DFT results

formula & symmetry & case & theory & remark & result \\
\hline
InAl$_{2}$As$_{2}$Sb & #156 & - & BEEF-vdW & - & calculated energy gap between occupied and unoccupied states 0.000 eV \\
InGa4BAs6 & P-4m2 & neutral As vacancy (next to 4 Ga), 24-atom cell & HSE06 & - & calculated energy gap between occupied and unoccupied states 0.000 eV \\
Cd$_{6}$ZnSe$_{3}$Te$_{4}$ & #8 & antimony at the tellurium position (Sb$_{Te}$) (site 3 of 4), 12.5% Sb doping & SG4 & - & calculated energy gap between occupied and unoccupied states 0.000 eV \\
zinc-blende GaP & #216 & platinum at the gallium position (Pt$_{Ga}$), substituted fraction x = 1/27 & OFR2 & - & calculated energy gap between occupied and unoccupied states 0.000 eV \\
Ca$_{2}$AlGeAs & #2 & silicon at the arsenic position (Si$_{As}$), substituted fraction x = 1/6 & r²SCAN+rVV10 & - & calculated energy gap between occupied and unoccupied states 0.000 eV \\
Mg$_{3}$Zn$_{4}$O$_{7}$ & #44 & neutral vacancy on the zinc sublattice (V$_{Zn}$) (site 2 of 2), 28-atom simulation cell & RS-DDH & doubtful: the k-mesh, or the interpolation on it, may be too coarse & calculated energy gap between occupied and unoccupied states 1.046 eV \\
Sn$_{2}$Si$_{2}$Ge$_{3}$ & #8 & gallium at the tin position (Ga$_{Sn}$) (site 2 of 4), substituted fraction x = 1/12 & r²SCAN & - & calculated energy gap between occupied and unoccupied states 0.000 eV \\
CoTeBr & #12 & neutral interstitial cobalt (Co$_{i}$), 36-atom simulation cell & rVV10 & - & calculated energy gap between occupied and unoccupied states 0.000 eV \\
Ge$_{9}$Si$_{5}$ & #8 & neutral vacancy on the silicon sublattice (V$_{Si}$) (site 4 of 5), 42-atom simulation cell & PBEsol & - & calculated energy gap between occupied and unoccupied states 0.000 eV \\
GeS$_{2}$ & #122 & palladium at the germanium position (Pd$_{Ge}$), substituted fraction x = 1/10 & DD-RSH-CAM & - & calculated energy gap between occupied and unoccupied states 1.511 eV; M$_{tot}$ per cell 2 μ_B; largest single-site spin moment (m$_{max}$) 0.546 μ_B \\
BeCdSe2 & Pna21 & Bi substituting for Se (site 1 of 2), 1 in 16 & DD-r²SCANH & - & calculated energy gap between occupied and unoccupied states 1.166 eV; M$_{tot}$ per cell 1 μ_B; largest single-site spin moment (m$_{max}$) 0.208 μ_B \\
Mg$_{3}$ZnO$_{4}$ & #15 & copper at the zinc position (Cu$_{Zn}$), substituted fraction x = 1/4 & HSE06 & - & calculated energy gap between occupied and unoccupied states 2.978 eV; M$_{tot}$ per cell 1 μ_B; largest single-site spin moment (m$_{max}$) 0.755 μ_B \\
TiPdPb & #216 & aluminum at the lead position (Al$_{Pb}$), substituted fraction x = 1/8 & DD-r²SCANH & - & calculated energy gap between occupied and unoccupied states 0.000 eV \\
CuSiO$_{3}$ & #51 & - & DD-RSH-CAM & not the ground state & calculated energy gap between occupied and unoccupied states 6.948 eV; largest single-site spin moment (m$_{max}$) 0.885 μ_B \\
MgCd$_{5}$Te$_{6}$ & #3 & neutral cadmium on the tellurium site (Cd$_{Te}$) (next to 4 Cd), 24-atom simulation cell & MS-PBEl & - & calculated energy gap between occupied and unoccupied states 0.044 eV \\
Sc$_{2}$CrH$_{6}$ & #225 & vanadium at the chromium position, substituted fraction x = 1/4 & PBEsol & - & calculated energy gap between occupied and unoccupied states 0.000 eV \\
InGa3N2As2 & R3m & C substituting for N (next to 3 Ga and 1 In), 1 in 8 & r²SCAN & - & calculated energy gap between occupied and unoccupied states 0.000 eV \\
chalcostibite CuSbS$_{2}$ & - & platinum at the antimony position (Pt$_{Sb}$), substituted fraction x = 1/8 & TASK & - & calculated energy gap between occupied and unoccupied states 0.000 eV \\
rutile (TiO$_{2}$) & - & rhodium at the titanium position (Rh$_{Ti}$), substituted fraction x = 1/16 & HISS & - & calculated energy gap between occupied and unoccupied states 2.512 eV; M$_{tot}$ per cell 1 μ_B; largest single-site spin moment (m$_{max}$) 0.675 μ_B \\
Sc$_{2}$Rh$_{5}$AlB$_{2}$ & #127 & carbon at the boron position (C$_{B}$), substituted fraction x = 1/8 & HSE06 & - & calculated energy gap between occupied and unoccupied states 0.000 eV \\
In$_{4}$Ga$_{2}$P$_{3}$As$_{3}$ & #115 & neutral indium on the arsenic site (In$_{As}$) (next to 4 Ga), 24-atom simulation cell & HSE06 & doubtful: the moment doesn't fit the electron count, so bands are partly filled on this k-mesh & calculated energy gap between occupied and unoccupied states 0.000 eV; M$_{tot}$ per cell 1 μ_B; largest single-site spin moment (m$_{max}$) 0.201 μ_B \\
Mn$_{2}$Cr$_{3}$GaS$_{8}$ & #166 & - & vdW-DF & - & calculated energy gap between occupied and unoccupied states 0.000 eV \\
PbSnS2 & P1 & Br substituting for S (site 2 of 6), 1 in 12 & HSE06 & - & calculated energy gap between occupied and unoccupied states 0.000 eV \\
Ga$_{2}$AlSb$_{3}$ & #186 & neutral vacancy on the gallium sublattice (V$_{Ga}$) (site 2 of 2), 36-atom simulation cell & r²SCAN & - & calculated energy gap between occupied and unoccupied states 0.000 eV \\